Relaxed structures from a DFT study of interstitial He at the 1/2⟨110⟩ 60° dislocation in Au (Fm-3m)

They can include metastable forms and reference structures, such as a clean host or a free molecule. Learned potentials proposed many of the starting structures, and made any amorphous part.

The host after the guest has left (Au630), relaxed in PBEsol with the first 423 atoms held:
630
Lattice="43.9403 0 -0.7218 1.2405 28.2963 0.7132 0 0 8.6613" pbc="T T T"
Au 20.598 1.246 -0.286
Au 22.343 3.484 -0.265
Au 42.462 10.467 -0.264
Au 44.093 12.923 -0.321
Au 29.203 5.614 -0.243
Au 34.266 5.583 -0.192
Au 24.117 5.735 -0.234
Au 30.933 7.942 -0.177
Au 25.957 8.037 -0.189
Au 40.888 8.031 -0.162
Au 37.557 10.347 -0.157
Au 41.219 1.049 -0.068
Au 39.33 5.637 -0.109
Au 35.922 7.942 -0.146
Au 32.637 10.303 -0.128
Au 27.719 10.375 -0.126
Au 42.842 3.41 -0.025
Au 24.541 12.894 -0.036
Au 21.354 15.452 0.074
Au 19.93 20.302 0.224
Au 3.418 10.666 0.269
Au 21.758 22.606 0.272
Au 1.867 8.208 0.388
Au 1.799 15.387 0.369
Au 20.11 27.293 0.397
Au 0.494 5.775 0.713
Au 2.457 1.239 0.805
Au 4.097 3.591 0.917
Au 7.662 1.351 1.085
Au 18.012 1.334 1.193
Au 12.848 1.4 1.218
Au 24.919 3.391 1.15
Au 19.751 3.582 1.217
Au 31.735 5.588 1.218
Au 26.666 5.664 1.198
Au 21.545 5.822 1.233
Au 5.761 5.899 1.224
Au 43.357 8.107 1.224
Au 40.011 10.398 1.245
Au 41.647 12.837 1.196
Au 43.294 15.285 1.17
Au 9.334 3.659 1.262
Au 14.542 3.7 1.284
Au 36.798 5.597 1.295
Au 16.305 5.97 1.303
Au 33.429 7.931 1.283
Au 28.44 7.978 1.257
Au 38.409 7.977 1.301
Au 23.492 8.119 1.263
Au 18.646 8.322 1.307
Au 30.175 10.324 1.317
Au 35.1 10.313 1.308
Au 25.274 10.454 1.323
Au 43.805 1.14 1.448
Au 40.27 3.332 1.357
Au 41.872 5.698 1.374
Au 11.007 5.981 1.366
Au 9.122 8.33 1.445
Au 13.89 8.419 1.369
Au 20.42 10.669 1.357
Au 15.572 10.831 1.417
Au 22.11 13.006 1.426
Au 10.721 10.801 1.496
Au 12.356 13.234 1.533
Au 17.24 13.196 1.471
Au 23.786 15.341 1.499
Au 18.917 15.545 1.533
Au 4.005 22.616 1.545
Au 2.067 27.171 1.468
Au 5.866 10.718 1.619
Au 7.485 13.149 1.627
Au 9.132 15.587 1.625
Au 14.023 15.634 1.564
Au 20.619 17.889 1.6
Au 10.79 18.008 1.618
Au 15.715 18.008 1.606
Au 7.477 20.34 1.625
Au 12.456 20.394 1.639
Au 9.081 22.722 1.625
Au 5.604 24.982 1.56
Au 7.237 27.334 1.633
Au 4.296 8.295 1.67
Au 4.246 15.476 1.737
Au 5.88 17.917 1.686
Au 2.531 20.204 1.712
Au 17.445 20.357 1.665
Au 14.144 22.739 1.703
Au 19.211 22.674 1.725
Au 10.732 25.063 1.705
Au 0.971 10.565 1.813
Au 2.598 13.026 1.765
Au 0.98 17.745 1.847
Au 20.953 24.951 1.775
Au 15.841 25.058 1.786
Au 22.688 27.201 1.808
Au 12.407 27.382 1.825
Au 17.54 27.356 1.858
Au 1.488 3.501 2.22
Au 3.093 5.848 2.314
Au 5.052 1.319 2.366
Au 20.598 1.246 2.601
Au 10.262 1.38 2.627
Au 22.343 3.484 2.622
Au 6.723 3.623 2.591
Au 29.203 5.614 2.644
Au 42.462 10.467 2.623
Au 44.093 12.923 2.566
Au 15.429 1.388 2.66
Au 11.938 3.695 2.737
Au 17.148 3.66 2.698
Au 34.266 5.583 2.695
Au 24.117 5.735 2.653
Au 18.942 5.908 2.709
Au 30.933 7.942 2.711
Au 35.922 7.942 2.741
Au 25.957 8.037 2.698
Au 40.888 8.031 2.725
Au 21.054 8.219 2.725
Au 37.557 10.347 2.73
Au 41.219 1.049 2.819
Au 39.33 5.637 2.779
Au 8.383 5.939 2.796
Au 13.651 5.997 2.784
Au 11.514 8.386 2.846
Au 16.263 8.397 2.781
Au 32.637 10.303 2.759
Au 27.719 10.375 2.761
Au 22.843 10.556 2.78
Au 17.998 10.77 2.828
Au 42.842 3.41 2.863
Au 13.146 10.839 2.897
Au 24.541 12.894 2.851
Au 19.678 13.114 2.891
Au 14.798 13.238 2.943
Au 1.439 22.538 2.922
Au 3.031 24.902 2.941
Au 6.713 8.3 2.967
Au 8.297 10.752 2.992
Au 9.92 13.196 3.019
Au 21.354 15.452 2.961
Au 11.576 15.624 3.033
Au 16.472 15.608 2.99
Au 18.173 17.963 3.049
Au 6.548 22.679 3.028
Au 4.653 27.264 2.984
Au 5.044 13.1 3.134
Au 6.69 15.538 3.118
Au 8.333 17.971 3.086
Au 13.252 18.023 3.052
Au 4.998 20.283 3.091
Au 19.93 20.302 3.111
Au 9.963 20.378 3.069
Au 14.952 20.387 3.098
Au 11.613 22.74 3.112
Au 8.168 25.039 3.072
Au 3.418 10.666 3.156
Au 3.428 17.845 3.199
Au 21.758 22.606 3.159
Au 16.676 22.719 3.165
Au 18.393 25.019 3.232
Au 13.289 25.069 3.204
Au 9.827 27.364 3.191
Au 1.867 8.208 3.275
Au 1.799 15.387 3.256
Au 20.11 27.293 3.284
Au 14.975 27.384 3.3
Au 0.494 5.775 3.6
Au 2.457 1.239 3.692
Au 4.097 3.591 3.804
Au 7.662 1.351 3.972
Au 24.919 3.391 4.037
Au 18.012 1.334 4.08
Au 12.848 1.4 4.105
Au 19.751 3.582 4.104
Au 9.334 3.659 4.149
Au 31.735 5.588 4.105
Au 26.666 5.664 4.085
Au 21.545 5.822 4.12
Au 5.761 5.899 4.111
Au 28.44 7.978 4.144
Au 43.357 8.107 4.111
Au 40.011 10.398 4.132
Au 41.647 12.837 4.083
Au 43.294 15.285 4.057
Au 40.27 3.332 4.244
Au 14.542 3.7 4.171
Au 36.798 5.597 4.182
Au 16.305 5.97 4.191
Au 33.429 7.931 4.17
Au 38.409 7.977 4.188
Au 23.492 8.119 4.15
Au 18.646 8.322 4.194
Au 30.175 10.324 4.204
Au 35.1 10.313 4.195
Au 25.274 10.454 4.21
Au 20.42 10.669 4.245
Au 43.805 1.14 4.335
Au 41.872 5.698 4.261
Au 11.007 5.981 4.253
Au 9.122 8.33 4.332
Au 13.89 8.419 4.257
Au 15.572 10.831 4.304
Au 22.11 13.006 4.313
Au 10.721 10.801 4.383
Au 12.356 13.234 4.42
Au 17.24 13.196 4.358
Au 23.786 15.341 4.386
Au 18.917 15.545 4.42
Au 4.005 22.616 4.433
Au 5.604 24.982 4.447
Au 2.067 27.171 4.355
Au 5.866 10.718 4.506
Au 7.485 13.149 4.514
Au 9.132 15.587 4.512
Au 14.023 15.634 4.451
Au 20.619 17.889 4.487
Au 10.79 18.008 4.505
Au 15.715 18.008 4.493
Au 7.477 20.34 4.512
Au 12.456 20.394 4.526
Au 9.081 22.722 4.512
Au 7.237 27.334 4.52
Au 4.296 8.295 4.557
Au 4.246 15.476 4.624
Au 5.88 17.917 4.573
Au 2.531 20.204 4.599
Au 17.445 20.357 4.552
Au 14.144 22.739 4.59
Au 19.211 22.674 4.612
Au 10.732 25.063 4.592
Au 0.971 10.565 4.7
Au 2.598 13.026 4.652
Au 0.98 17.745 4.734
Au 20.953 24.951 4.662
Au 15.841 25.058 4.673
Au 22.688 27.201 4.695
Au 12.407 27.382 4.712
Au 17.54 27.356 4.746
Au 1.488 3.501 5.107
Au 3.093 5.848 5.201
Au 5.052 1.319 5.253
Au 20.598 1.246 5.488
Au 10.262 1.38 5.514
Au 15.429 1.388 5.547
Au 22.343 3.484 5.51
Au 6.723 3.623 5.478
Au 29.203 5.614 5.531
Au 24.117 5.735 5.54
Au 42.462 10.467 5.51
Au 44.093 12.923 5.453
Au 11.938 3.695 5.624
Au 17.148 3.66 5.586
Au 34.266 5.583 5.582
Au 18.942 5.908 5.596
Au 30.933 7.942 5.598
Au 35.922 7.942 5.628
Au 25.957 8.037 5.586
Au 40.888 8.031 5.612
Au 21.054 8.219 5.612
Au 32.637 10.303 5.647
Au 37.557 10.347 5.617
Au 27.719 10.375 5.648
Au 41.219 1.049 5.706
Au 39.33 5.637 5.666
Au 8.383 5.94 5.683
Au 13.651 5.997 5.671
Au 11.514 8.386 5.733
Au 16.263 8.397 5.668
Au 22.843 10.556 5.667
Au 17.998 10.77 5.715
Au 24.541 12.894 5.738
Au 42.842 3.41 5.75
Au 13.145 10.839 5.784
Au 19.678 13.114 5.778
Au 14.798 13.238 5.83
Au 21.354 15.452 5.848
Au 1.439 22.538 5.809
Au 3.031 24.902 5.828
Au 6.713 8.3 5.855
Au 8.297 10.752 5.879
Au 9.92 13.196 5.906
Au 11.576 15.624 5.92
Au 16.472 15.608 5.877
Au 13.252 18.023 5.939
Au 18.173 17.963 5.936
Au 6.548 22.679 5.916
Au 4.653 27.264 5.871
Au 3.418 10.666 6.043
Au 5.044 13.1 6.021
Au 6.69 15.538 6.005
Au 8.333 17.971 5.973
Au 4.998 20.283 5.978
Au 19.93 20.302 5.998
Au 9.963 20.378 5.956
Au 14.952 20.387 5.985
Au 21.758 22.606 6.046
Au 11.613 22.74 5.999
Au 8.168 25.039 5.959
Au 1.799 15.387 6.143
Au 3.428 17.845 6.086
Au 16.676 22.719 6.052
Au 18.393 25.019 6.119
Au 13.289 25.069 6.091
Au 9.827 27.364 6.078
Au 1.867 8.208 6.162
Au 20.11 27.293 6.171
Au 14.975 27.384 6.187
Au 0.494 5.775 6.487
Au 2.457 1.239 6.579
Au 4.097 3.591 6.692
Au 7.662 1.351 6.859
Au 24.919 3.391 6.925
Au 43.294 15.285 6.944
Au 18.012 1.334 6.968
Au 12.848 1.4 6.992
Au 19.751 3.582 6.991
Au 9.334 3.659 7.037
Au 31.735 5.588 6.992
Au 26.666 5.664 6.973
Au 21.545 5.822 7.007
Au 5.761 5.899 6.998
Au 28.44 7.978 7.031
Au 23.492 8.119 7.038
Au 43.357 8.107 6.999
Au 40.011 10.398 7.019
Au 41.647 12.837 6.971
Au 40.27 3.332 7.131
Au 14.542 3.7 7.058
Au 36.798 5.597 7.069
Au 41.872 5.698 7.149
Au 11.007 5.981 7.14
Au 16.305 5.97 7.078
Au 33.429 7.931 7.057
Au 38.409 7.977 7.075
Au 18.646 8.322 7.081
Au 13.89 8.419 7.144
Au 30.175 10.324 7.091
Au 35.1 10.313 7.083
Au 25.274 10.454 7.098
Au 20.42 10.669 7.131
Au 43.805 1.14 7.223
Au 9.122 8.33 7.219
Au 15.572 10.831 7.191
Au 22.11 13.006 7.2
Au 17.24 13.196 7.245
Au 2.067 27.171 7.242
Au 10.721 10.801 7.27
Au 12.356 13.234 7.307
Au 23.786 15.341 7.274
Au 18.917 15.545 7.307
Au 14.023 15.634 7.338
Au 4.005 22.616 7.32
Au 5.604 24.982 7.334
Au 4.296 8.295 7.444
Au 5.866 10.718 7.393
Au 7.485 13.149 7.402
Au 9.132 15.587 7.399
Au 20.619 17.889 7.374
Au 10.79 18.008 7.392
Au 15.715 18.008 7.38
Au 7.477 20.34 7.399
Au 12.456 20.394 7.413
Au 17.445 20.357 7.439
Au 9.081 22.722 7.399
Au 7.237 27.334 7.407
Au 2.598 13.026 7.539
Au 4.246 15.476 7.511
Au 5.88 17.917 7.461
Au 2.531 20.204 7.486
Au 14.144 22.739 7.477
Au 19.211 22.674 7.499
Au 20.953 24.951 7.549
Au 10.732 25.063 7.479
Au 0.971 10.565 7.586
Au 0.98 17.745 7.621
Au 15.841 25.058 7.56
Au 22.688 27.201 7.582
Au 12.407 27.382 7.599
Au 17.54 27.356 7.633
Au 1.488 3.502 7.994
Au 5.052 1.319 8.14
Au 3.093 5.848 8.088
Au 10.262 1.38 8.401
Au 15.429 1.388 8.434
Au 6.723 3.623 8.365
Au 11.938 3.695 8.511
Au 17.148 3.66 8.472
Au 18.942 5.908 8.483
Au 21.054 8.219 8.499
Au 8.383 5.939 8.569
Au 13.651 5.997 8.558
Au 11.514 8.386 8.62
Au 16.263 8.397 8.555
Au 22.843 10.556 8.554
Au 17.998 10.77 8.602
Au 6.713 8.3 8.741
Au 13.146 10.839 8.671
Au 19.678 13.114 8.665
Au 14.798 13.238 8.717
Au 1.439 22.538 8.695
Au 3.031 24.902 8.715
Au 8.297 10.752 8.766
Au 9.92 13.196 8.793
Au 11.576 15.624 8.807
Au 16.472 15.608 8.764
Au 13.252 18.023 8.826
Au 18.173 17.963 8.823
Au 9.963 20.378 8.843
Au 6.548 22.679 8.802
Au 8.168 25.039 8.846
Au 4.653 27.264 8.757
Au 5.044 13.1 8.908
Au 6.69 15.538 8.892
Au 8.333 17.971 8.86
Au 4.998 20.283 8.865
Au 14.952 20.387 8.872
Au 11.613 22.74 8.886
Au 16.676 22.719 8.939
Au 3.428 17.845 8.973
Au 18.393 25.019 9.006
Au 13.289 25.069 8.977
Au 9.827 27.364 8.965
Au 14.975 27.384 9.074
Au 30.898 0.945 -0.377
Au 25.762 1.049 -0.36
Au 36.045 0.956 -0.277
Au 27.482 3.318 -0.308
Au 32.587 3.256 -0.283
Au 37.707 3.279 -0.156
Au 39.203 12.779 -0.187
Au 40.848 15.215 -0.201
Au 42.472 17.647 -0.219
Au 29.421 12.727 -0.066
Au 34.317 12.697 -0.106
Au 35.974 15.122 -0.091
Au 37.597 17.566 -0.062
Au 31.095 15.093 -0.018
Au 26.217 15.231 0.034
Au 32.749 17.485 0.028
Au 39.181 20.022 -0.03
Au 27.898 17.572 0.095
Au 23.052 17.79 0.144
Au 29.638 19.94 0.142
Au 34.386 19.932 0.08
Au 32.211 22.332 0.14
Au 37.484 22.379 0.122
Au 24.841 20.127 0.198
Au 26.925 22.434 0.214
Au 33.931 24.629 0.186
Au 28.719 24.678 0.225
Au 39.145 24.696 0.316
Au 23.527 24.86 0.302
Au 30.442 26.946 0.264
Au 35.609 26.941 0.292
Au 25.272 27.098 0.323
Au 40.817 26.999 0.54
Au 42.771 22.469 0.572
Au 44.383 24.81 0.692
Au 33.466 0.942 1.095
Au 28.333 0.979 1.065
Au 23.183 1.143 1.117
Au 30.035 3.273 1.137
Au 35.144 3.259 1.213
Au 38.635 0.984 1.279
Au 36.761 12.731 1.303
Au 38.409 15.168 1.303
Au 40.026 17.601 1.315
Au 41.597 20.024 1.275
Au 31.869 12.693 1.361
Au 26.977 12.796 1.391
Au 33.537 15.088 1.393
Au 35.174 17.517 1.431
Au 28.654 15.142 1.453
Au 30.323 17.503 1.507
Au 36.774 19.988 1.485
Au 25.477 17.678 1.566
Au 32.011 19.907 1.555
Au 27.253 20.022 1.615
Au 34.857 22.341 1.558
Au 29.556 22.365 1.62
Au 31.326 24.631 1.639
Au 22.398 20.224 1.66
Au 40.107 22.419 1.678
Au 24.326 22.522 1.691
Au 36.535 24.66 1.655
Au 26.118 24.762 1.707
Au 33.023 26.926 1.705
Au 27.858 27.006 1.73
Au 38.207 26.968 1.826
Au 41.77 24.727 1.981
Au 43.414 27.073 2.109
Au 30.898 0.945 2.51
Au 25.762 1.049 2.528
Au 36.045 0.956 2.61
Au 27.482 3.318 2.579
Au 32.587 3.256 2.604
Au 44.024 20.101 2.555
Au 37.707 3.279 2.731
Au 39.203 12.779 2.7
Au 40.848 15.215 2.686
Au 42.472 17.648 2.669
Au 29.421 12.727 2.821
Au 34.317 12.697 2.781
Au 35.974 15.122 2.796
Au 37.597 17.566 2.825
Au 31.095 15.093 2.869
Au 26.217 15.231 2.921
Au 32.749 17.485 2.915
Au 39.181 20.022 2.857
Au 27.898 17.572 2.982
Au 23.052 17.79 3.031
Au 29.638 19.94 3.029
Au 34.386 19.933 2.967
Au 32.209 22.332 3.027
Au 37.484 22.379 3.009
Au 24.841 20.127 3.085
Au 26.924 22.434 3.101
Au 33.93 24.628 3.073
Au 28.719 24.678 3.112
Au 39.146 24.696 3.203
Au 23.527 24.86 3.19
Au 30.441 26.946 3.151
Au 35.609 26.94 3.179
Au 25.272 27.098 3.211
Au 40.817 26.999 3.427
Au 42.771 22.469 3.459
Au 44.383 24.81 3.579
Au 33.466 0.941 3.982
Au 28.333 0.979 3.953
Au 23.183 1.143 4.004
Au 30.035 3.273 4.024
Au 35.144 3.259 4.1
Au 38.635 0.984 4.166
Au 31.869 12.693 4.248
Au 36.761 12.731 4.19
Au 38.409 15.168 4.19
Au 40.026 17.601 4.202
Au 41.597 20.024 4.162
Au 26.977 12.796 4.279
Au 28.654 15.142 4.34
Au 33.537 15.088 4.28
Au 35.174 17.517 4.318
Au 30.323 17.503 4.394
Au 32.012 19.907 4.442
Au 36.774 19.988 4.372
Au 34.856 22.341 4.445
Au 25.477 17.678 4.453
Au 27.253 20.022 4.502
Au 22.398 20.224 4.547
Au 29.556 22.365 4.507
Au 31.325 24.631 4.526
Au 36.534 24.66 4.542
Au 40.107 22.419 4.565
Au 24.326 22.522 4.578
Au 26.118 24.762 4.594
Au 33.023 26.926 4.592
Au 27.858 27.006 4.617
Au 38.207 26.968 4.713
Au 41.77 24.727 4.868
Au 43.414 27.073 4.996
Au 30.898 0.945 5.397
Au 25.762 1.049 5.415
Au 44.024 20.101 5.443
Au 36.045 0.956 5.497
Au 27.482 3.318 5.466
Au 32.587 3.256 5.492
Au 37.707 3.279 5.618
Au 39.203 12.778 5.587
Au 40.848 15.215 5.573
Au 42.472 17.648 5.556
Au 29.421 12.727 5.708
Au 34.317 12.697 5.668
Au 35.974 15.122 5.683
Au 37.597 17.566 5.712
Au 39.181 20.022 5.744
Au 31.095 15.093 5.756
Au 26.217 15.231 5.808
Au 32.749 17.485 5.802
Au 27.898 17.572 5.87
Au 23.052 17.79 5.918
Au 29.638 19.94 5.916
Au 34.386 19.932 5.854
Au 32.209 22.332 5.914
Au 37.484 22.379 5.896
Au 24.841 20.127 5.972
Au 26.924 22.434 5.988
Au 33.93 24.629 5.96
Au 28.719 24.678 5.999
Au 30.441 26.946 6.038
Au 39.145 24.696 6.09
Au 23.527 24.861 6.077
Au 35.609 26.94 6.066
Au 25.272 27.098 6.098
Au 42.77 22.469 6.346
Au 40.817 26.999 6.314
Au 44.383 24.81 6.466
Au 28.333 0.979 6.84
Au 33.466 0.942 6.869
Au 23.183 1.143 6.891
Au 30.035 3.273 6.911
Au 35.144 3.259 6.987
Au 41.597 20.024 7.049
Au 38.635 0.983 7.053
Au 31.869 12.694 7.135
Au 36.761 12.731 7.077
Au 38.409 15.168 7.077
Au 40.026 17.601 7.089
Au 26.977 12.796 7.166
Au 28.654 15.142 7.227
Au 33.537 15.088 7.167
Au 35.174 17.517 7.205
Au 30.323 17.503 7.281
Au 25.477 17.678 7.34
Au 32.011 19.907 7.329
Au 36.774 19.988 7.259
Au 34.856 22.341 7.332
Au 27.253 20.022 7.389
Au 22.398 20.224 7.434
Au 29.557 22.365 7.394
Au 31.326 24.631 7.413
Au 36.534 24.659 7.429
Au 40.107 22.419 7.452
Au 24.326 22.522 7.465
Au 26.118 24.762 7.481
Au 33.023 26.926 7.479
Au 27.858 27.006 7.504
Au 38.207 26.968 7.6
Au 41.77 24.727 7.755
Au 43.414 27.073 7.883
Au 44.024 20.101 8.33

The defect in the perfect supercell (Au243He), relaxed in PBEsol with the first 33 atoms held:
244
Lattice="22.5026 0 1.4436 12.5015 21.2157 1.4436 0 0 8.6613" pbc="T T T"
Au 9.168 2.357 1.444
Au 5.834 4.715 1.444
Au 10.835 4.715 1.444
Au 8.334 4.715 2.887
Au 5.001 7.072 2.887
Au 15.002 7.072 2.887
Au 25.003 7.072 2.887
Au 21.669 9.429 2.887
Au 9.168 2.357 4.331
Au 5.834 4.715 4.331
Au 10.835 4.715 4.331
Au 19.169 9.429 4.331
Au 24.17 9.429 4.331
Au 20.836 11.787 4.331
Au 8.334 4.715 5.774
Au 5.001 7.072 5.774
Au 15.002 7.072 5.774
Au 25.003 7.072 5.774
Au 21.669 9.429 5.774
Au 9.168 2.357 7.218
Au 5.834 4.715 7.218
Au 10.835 4.715 7.218
Au 19.169 9.429 7.218
Au 24.17 9.429 7.218
Au 20.836 11.787 7.218
Au 8.334 4.715 8.661
Au 5.001 7.072 8.661
Au 15.002 7.072 8.661
Au 25.003 7.072 8.661
Au 21.669 9.429 8.661
Au 19.169 9.429 10.105
Au 24.17 9.429 10.105
Au 20.836 11.787 10.105
Au 2.504 0.002 1.439
Au 7.51 0.002 1.442
Au 12.497 0.004 1.444
Au 4.168 2.358 1.443
Au 14.164 2.361 1.444
Au 19.168 2.372 1.434
Au 15.83 4.723 1.44
Au 7.5 7.067 1.445
Au 12.504 7.066 1.443
Au 17.5 7.078 1.443
Au 9.17 9.416 1.446
Au 14.174 9.42 1.44
Au 10.835 11.771 1.435
Au 15.84 11.783 1.446
Au 17.473 0.066 1.485
Au 12.533 14.074 1.489
Au 14.244 16.494 1.487
Au 0.002 0.001 2.884
Au 5.016 0.003 2.88
Au 10.003 0.003 2.888
Au 14.982 0.015 2.9
Au 19.996 0.019 2.872
Au 1.67 2.362 2.884
Au 6.674 2.361 2.885
Au 11.665 2.361 2.889
Au 16.654 2.387 2.895
Au 21.671 2.36 2.884
Au 3.335 4.717 2.884
Au 13.334 4.714 2.887
Au 18.331 4.731 2.881
Au 23.336 4.715 2.885
Au 10.002 7.064 2.887
Au 20.001 7.08 2.887
Au 6.668 9.429 2.886
Au 11.673 9.413 2.882
Au 16.67 9.429 2.887
Au 26.669 9.428 2.888
Au 8.334 11.785 2.885
Au 13.351 11.755 2.896
Au 18.339 11.783 2.889
Au 23.332 11.784 2.889
Au 28.334 11.784 2.885
Au 10.006 14.126 2.872
Au 15.023 14.129 2.903
Au 20.001 14.141 2.888
Au 24.99 14.142 2.889
Au 29.997 14.138 2.876
Au 11.678 16.495 2.907
Au 16.702 16.496 2.896
Au 21.665 16.501 2.885
Au 26.654 16.498 2.88
Au 31.656 16.482 2.91
Au 13.354 18.858 2.869
Au 18.354 18.859 2.881
Au 23.329 18.862 2.882
Au 28.266 18.866 2.927
Au 33.35 18.881 2.908
Au 2.539 0.015 4.314
Au 7.507 0.001 4.329
Au 12.494 0.005 4.337
Au 4.184 2.365 4.324
Au 14.161 2.364 4.337
Au 19.15 2.395 4.31
Au 15.831 4.724 4.334
Au 20.834 4.731 4.324
Au 7.5 7.066 4.329
Au 12.503 7.066 4.33
Au 17.501 7.078 4.331
Au 22.504 7.078 4.328
Au 9.17 9.415 4.325
Au 14.173 9.421 4.335
Au 10.853 11.752 4.311
Au 15.843 11.78 4.338
Au 25.836 11.786 4.33
Au 17.511 14.138 4.338
Au 22.495 14.142 4.329
Au 27.5 14.142 4.329
Au 12.516 14.156 4.339
Au 14.164 16.483 4.337
Au 19.177 16.5 4.333
Au 24.152 16.5 4.325
Au 29.151 16.502 4.316
Au 15.876 18.852 4.309
Au 20.843 18.859 4.329
Au 25.805 18.864 4.34
Au 30.827 18.864 4.35
Au 19.962 0.095 5.714
Au 10.04 14.051 5.718
Au 31.673 16.503 5.744
Au 13.438 18.852 5.714
Au 33.334 18.855 5.742
Au 5.017 0.006 5.772
Au 10.001 0.002 5.774
Au 14.993 0.006 5.783
Au 0.117 0.162 5.775
Au 1.713 2.421 5.773
Au 6.675 2.36 5.774
Au 11.665 2.36 5.777
Au 16.666 2.364 5.773
Au 21.671 2.397 5.759
Au 3.346 4.732 5.774
Au 13.334 4.715 5.776
Au 18.332 4.727 5.774
Au 23.337 4.732 5.768
Au 10.002 7.066 5.773
Au 20.002 7.078 5.773
Au 6.667 9.412 5.769
Au 11.67 9.417 5.775
Au 16.671 9.429 5.776
Au 26.669 9.427 5.772
Au 8.333 11.748 5.76
Au 13.336 11.779 5.773
Au 18.339 11.783 5.778
Au 23.33 11.783 5.772
Au 28.334 11.783 5.772
Au 15.012 14.137 5.784
Au 20.002 14.142 5.776
Au 24.988 14.14 5.769
Au 30.002 14.143 5.773
Au 16.676 16.502 5.773
Au 21.665 16.501 5.775
Au 26.629 16.507 5.754
Au 18.348 18.86 5.772
Au 23.329 18.859 5.777
Au 28.34 18.876 5.78
Au 29.988 21.204 5.781
Au 11.609 16.543 5.873
Au 2.531 0.001 7.226
Au 7.507 0.002 7.218
Au 12.499 0.003 7.22
Au 17.498 0.02 7.205
Au 4.182 2.363 7.221
Au 14.165 2.36 7.22
Au 19.17 2.377 7.222
Au 15.834 4.719 7.217
Au 20.836 4.732 7.216
Au 7.501 7.065 7.218
Au 12.503 7.067 7.217
Au 17.5 7.077 7.217
Au 22.503 7.08 7.218
Au 9.169 9.413 7.217
Au 14.17 9.425 7.217
Au 10.834 11.768 7.224
Au 15.839 11.784 7.221
Au 25.819 11.779 7.212
Au 12.507 14.121 7.206
Au 17.505 14.141 7.222
Au 22.497 14.142 7.217
Au 27.466 14.129 7.205
Au 14.193 16.504 7.206
Au 19.173 16.499 7.216
Au 24.158 16.5 7.217
Au 29.066 16.507 7.159
Au 15.854 18.866 7.222
Au 20.838 18.859 7.216
Au 25.831 18.858 7.217
Au 30.893 18.816 7.314
Au 31.434 16.177 8.472
Au 33.569 19.186 8.467
Au 0.006 0.007 8.648
Au 5.015 0.003 8.663
Au 10.004 0.002 8.66
Au 14.999 0.002 8.666
Au 1.669 2.36 8.657
Au 6.672 2.36 8.663
Au 11.666 2.361 8.663
Au 16.663 2.37 8.656
Au 21.66 2.386 8.669
Au 3.334 4.716 8.662
Au 13.334 4.714 8.662
Au 18.333 4.727 8.659
Au 23.336 4.729 8.665
Au 10.002 7.066 8.662
Au 20.002 7.078 8.661
Au 6.668 9.415 8.665
Au 11.672 9.417 8.66
Au 16.67 9.43 8.661
Au 26.658 9.412 8.662
Au 28.291 11.723 8.662
Au 8.343 11.758 8.671
Au 13.342 11.773 8.658
Au 18.338 11.784 8.663
Au 23.328 11.784 8.662
Au 29.889 13.982 8.664
Au 15.004 14.142 8.667
Au 20.002 14.142 8.661
Au 24.986 14.138 8.66
Au 10.008 14.158 8.656
Au 11.842 16.378 8.746
Au 16.685 16.499 8.657
Au 21.668 16.5 8.659
Au 26.651 16.494 8.667
Au 13.326 18.846 8.653
Au 18.346 18.859 8.658
Au 23.334 18.86 8.659
Au 28.317 18.856 8.652
He 32.519 17.671 9.547
Au 20.834 4.727 10.107
Au 22.504 7.077 10.106
Au 25.821 11.782 10.11
Au 17.507 14.139 10.106
Au 22.496 14.142 10.105
Au 27.472 14.142 10.114
Au 19.177 16.499 10.101
Au 24.158 16.5 10.102
Au 29.175 16.513 10.102
Au 15.85 18.863 10.095
Au 20.84 18.86 10.101
Au 25.823 18.861 10.101
Au 32.499 21.205 10.097
Au 30.679 18.972 10.188
